When H2KO4P (Fdd2) is calculated with HSE, the calculated E_g (direct) is 7.56 eV. In experiments on H2KO4P (I-42d), the band gap is 6.95 eV (298 K).

When CaK2O4Zr (C2/m) is calculated with HSE, the calculated E_g (direct) is 4.99 eV.